DFT results

HSE06@PBE gives a 2D sheet of CdCl₂ in R-3m (1 layer) an E_vac − E_VBM of 8.92 eV.

DFT (LDA) gives Hg₂Cs₂Sb₂SeS₅ in Cm an atomic volume of 28.0 Å³/atom.

MACE-MPA-0+D3(BJ) (machine-learned potential) gives Sn₂TiZrS₈ in P2 a shear modulus (VRH average) of 23.17 GPa, an E_Hill of 59.13 GPa and a ν (Hill average) of 0.276.

rev-vdW-DF2 gives Si substituting for As in SrCu4As2 in R-3m (25% Si) a density of electronic states g(E) within roughly 0.4 eV on either side of the Fermi level of 0.270 states/eV per atom.

DFT-PBE gives a neutral nitrogen vacancy (V_N) (site 8 of 8) in GeSi₅N₈ in Pm (28-atom cell, from the pure elements) (remark: doubtful) a formation energy of 2.99 eV.

SCAN gives neutral hydrogen at an interstitial site (Hᵢ) in α-SnO (32-atom cell) a density of electronic states g(E) within roughly 0.4 eV on either side of the Fermi level of 0.072 states/eV per atom.

Measurements on CdS (P63mc) find an ionisation energy of 7.21 eV. DFT-r2SCAN predicts that wurtzite CdS(11-20) surface in P6₃mc (6.2 Å film) has an E_vac − E_VBM of 6.31 eV.

DFT-PBE gives the (100) surface of Hg5Se2Te3 in Imm2 (6.9 Å film) an E_vac − E_VBM of 5.11 eV.

DFT-PBEsol gives the (001) surface of FeB-type MnB in Pnma (6.1 Å film) a surface energy γ of 3.70 J m-2.

DFT-PBE predicts that a (001) surface slab of NiSi (about 11 Å thick) has a WF of 4.47 eV.

DFT (LDA) gives AlGa₂PAs₂ in Imm2 a CBM effective mass of 0.08 m0.

r2SCAN+D3(BJ) predicts that a 2D sheet of gamma-GaSe in R3m (1 layer) has a hole effective mass (harmonic mean over directions) of 3.046 m0.

DFT-r2SCAN predicts that the (110) surface of NiCuAl2 in P4/mmm (8.3 Å film) has a density of electronic states g(E) within roughly 0.2 eV on either side of the Fermi level of 0.363 states/eV per atom.

PET-OMat-S (machine-learned potential) gives the (110) surface of MgTiAgTl in F-43m (9.6 Å film) a surface energy γ of 0.74 J m-2.

MACE-MPA-0 (machine-learned potential) gives NbTaY₂O₈ in P-1 a ΔHf of -3.27 eV/atom.

r2SCAN+rVV10 gives a bismuth-for-tellurium substitution (Bi_Te) (site 3 of 3) in Mo₄S₃Se₂Te₃ in Cm (1 in 6) a calculated largest spacing between adjacent energy levels near the Fermi level of 0.259 eV and a calculated energy of the lowest unoccupied state relative to the highest occupied state of 0.000 eV.

DFT-PBEsol predicts that SnHgN₂(11-20) surface in P3m1 (3.5 Å film) has a surface energy γ of 0.57 J m-2.

DFT-PBE gives an indium-for-zinc substitution (In_Zn) (next to 1 Se and 3 Te) in Zn₂SeTe in R3m (1 in 14) a lattice parameter a of 4.262 Å, a cell length c of 20.88 Å, an average distance from the dopant site to its 4 nearest neighbors of 2.781 Å and a relative change in mean atomic volume of 3.063 %.

SevenNet-0+D3(BJ) (machine-learned potential) gives a 2D sheet of tolbachite (CuCl₂) in C2/m (1 layer) a cleaving energy of 0.21 J m-2.

DFT-PBEsol gives AuPt₃(001) surface in C2/c (9.1 Å film) a density of electronic states g(E) within roughly 0.2 eV on either side of the Fermi level of 1.283 states/eV per atom.

DFT-PBEsol gives a neutral oxygen vacancy (V_O) (site 3 of 3) in Nb₂SrBaO₆ in P4/mmm (30-atom cell) a mean outward relaxation of the nearest neighbours around the defect of 0.006 Å and a largest host-atom relaxation distance of 0.053 Å.

DFT-PBE gives Cd₃ZnTe₄ in Pm-3m a density of electronic states g(E) within roughly 0.4 eV on either side of the Fermi level of 0.385 states/eV per atom.

Experimentally, the (110) surface of InP (F-43m) has a surface energy of 0.86 J/m² (single crystal, (110) face, indentation bend fracture). optB86b-vdW predicts that InP(110) surface (4.2 Å film) (remark: doubtful: it includes the strain energy of another functional's geometry) has a surface energy γ of 0.64 J m-2.

WC predicts that alpha-ZrSi(001) surface (5.3 Å film) has a density of electronic states g(E) within roughly 0.2 eV on either side of the Fermi level of 1.033 states/eV per atom.